Simulation summary

Formula & Symmetry & measured & Theory & Theoretical largest energy gap near the Fermi level [eV] & Theoretical highest occupied to lowest unoccupied eigenvalue gap [eV] \\
\hline
Ga4AlSb5 & I-4m2 & Al0.2Ga0.8Sb (alloy, F-43m): band gap 0.94 eV (300 K, cast ingot, p-type 8.6e17 to 2.8e18 cm-3, optical) & HSE & 0.955 & 0.955 \\